compound & space group & functional & calculated band gap [eV] \\
\hline
Ga$_2$SiO$_5$ & Pnma & DFT-r2SCAN & 4.2 \\
Cu$_2$Ni$_3$S$_4$ & I$\bar{4}$2d & r²SCAN+rVV10 & 0.0 \\